First-principles data

Crystal  Space group  System  Theory  Remark  Result
Si2H6 adsorbed on (100)-oriented CoSi with Co/Si termination after predeposition of 13.7 Si atoms/nm²  -  1.17 nm² surface supercell  rev-vdW-DF2  -  intra-adsorbate Si–H bond length 1.50 Å; adsorbate Si–Si bond length 2.35 Å
ZrSiO4  I4_1/amd, no. 141  Mn_i  r2SCAN with HSE06 band edges  a lower state may be missing; a further charge may be stable  maximum stable charge state 4 e